First-principles data

formula & system & theory & remark & quadrupole coupling C_Q of ¹⁷O [MHz] \\
\hline
amorphous InGaZnO$_4$ (a-InGaZnO$_4$) & O atom (bonded to 1 In and 2 Ga at 1.87 to 2.29 Å), quenched sample no. 4, free of defects & HSE06 on r²SCAN geometries & such values missed their lab check; a learned potential made the glass & 5.02 \\